* AuCu3Sn4 (P2/m), +1.5% uniaxial strain along [100]: PBEsol (remark: doubtful: the k-mesh, or the interpolation on it, may be too coarse) D(E) averaged from about 0.2 eV below to about 0.2 eV above EF 0.331 states/eV per atom
* TiRuIrAl (P4mm), at 6 GPa: PET-OMat-S+D3(BJ) (machine-learned potential) lowest Γ-point phonon frequency excluding acoustic modes (imaginary reported as negative) 153.7 cm⁻¹
* Cd1 Mg1 Te3 Zn1 (P3m1), +1% equibiaxial strain in (0001): PBE (remark: doubtful) direction-averaged optical dielectric constant 7.720, static refractive index n(0) averaged over directions 2.779
* Pd5 Ta1 (F-43m): PBEsol D(E) averaged from about 0.2 eV below to about 0.2 eV above EF 0.481 states/eV per atom